wurtzite AlN (P63mc), Pt replacing Al, sublattice concentration 1/36; r2SCAN; energy of substitution: 7.84 eV
Ca3N2 (R-3c), Zn substituting for Ca, 1 in 18; r²SCAN+D3(BJ); energy of substitution: 1.56 eV
Ag3CuIn4Te8 (P-4), Bi replacing Te (next to 1 Ag, 1 Cu and 2 In), sublattice concentration 1/16; HSE06; energy of substitution: 1.62 eV
BaCaZnS3 (Cmcm), Hg replacing Zn, sublattice concentration 1/6; PBEsol; energy of substitution: 1.30 eV
Nb2Pd (P4/nmm), vanadium replacing Nb (next to 13 Nb and 1 Pd), sublattice concentration 1/16; r²SCAN+SOC (remark: doubtful: it includes the strain energy of another functional's geometry); energy of substitution: 0.24 eV
La2AuGe (P4/mmm), In replacing Au, sublattice concentration 1/8; SevenNet-l3i5 (machine-learned potential); energy of substitution: 0.69 eV
Pb2Bi2S3Po2 (P-3m1), Se replacing Po, sublattice concentration 1/8; rVV10; energy of substitution: -0.43 eV
MoP2 (Cmc21), N replacing P (5-fold site), sublattice concentration 1/24; r2SCAN; energy of substitution: 1.93 eV
WMoGeSi3 (P4/mmm), Fe replacing W (next to 2 Ge and 8 Si), sublattice concentration 1/8; r2SCAN; energy of substitution: 1.34 eV
In3AlP2Sb2 (Cmm2), As replacing Sb, sublattice concentration 1/8; r²SCAN+SOC (remark: doubtful: it includes the strain energy of another functional's geometry); energy of substitution: -0.55 eV
Ga3Al2BAs6 (P1), Hg replacing Al (site 1 of 2), sublattice concentration 1/4; HSE06; energy of substitution: 2.26 eV
HfSeH2 (R3m), Sb replacing Se, sublattice concentration 1/16; BLYP (remark: doubtful: it includes the strain energy of another functional's geometry); energy of substitution: 2.68 eV
AgInTe2 (I-42d), Fe substituting for In, 1 in 10; vdW-DF (remark: doubtful: it includes the strain energy of another functional's geometry); energy of substitution: 1.36 eV
BiSb5Se2Te7 (P3m1), As substituting for Se (3-fold site), 1 in 6; r²SCAN+D3(BJ) (remark: doubtful); energy of substitution: 0.89 eV
In8As7Sb (R3), Se replacing As (site 2 of 3), sublattice concentration 1/14; PBEsol; energy of substitution: -0.30 eV
gamma-Ti3O5, Bi replacing Ti (site 1 of 2), sublattice concentration 1/12; PBEsol; energy of substitution: 5.50 eV
ScIr2In (Fm-3m), Mg replacing In, sublattice concentration 1/8; PET-MAD-S 1.6 (machine-learned potential); energy of substitution: -0.47 eV
α-TiCr2, Sb replacing Ti, sublattice concentration 1/8; r²SCAN+SOC; energy of substitution: 0.51 eV
IrCuAl2 (Cmme), Sb replacing Ir, sublattice concentration 1/8; r2SCAN (remark: doubtful: two programs disagree under PBEsol); energy of substitution: 6.67 eV
GaAl4BP6 (P1), Pb replacing Al (site 2 of 4), sublattice concentration 1/8; WC (remark: doubtful: it includes the strain energy of another functional's geometry); energy of substitution: 2.28 eV
NbRu2Al (Fm-3m), Pd substituting for Al, 1 in 8; r2SCAN; energy of substitution: 3.21 eV
L12 Ni3Ge (Pm-3m), Mo replacing Ge, sublattice concentration 1/8; PBEsol; energy of substitution: 1.27 eV
B20 NiSi (P213), Ti substituting for Si, 1 in 16; PET-OMat-S (machine-learned potential); energy of substitution: -0.98 eV
Ba3Cu2Fe2O5Se2 (Fmmm), Pb substituting for Cu, 1 in 4; r²SCAN+rVV10 (remark: not the ground state); energy of substitution: 1.64 eV